Computed values

borosilicate glass with four B for every 15 Si, containing one interstitial La atom, total cell charge +2, mean over cells of the lowest-energy site
functional: r²SCAN
remark: this method missed its lab check; the glass is a bond-switching model
nearest-neighbor distance of La: 2.71 Å